- Sr6Pt2Au (space group P-31m), +2.4% biaxial strain in the (0001) plane, other dimensions held: r²SCAN E<sub>strain</sub> 8.492 meV atom⁻¹, average in-plane stress (tensile positive) 1.419 GPa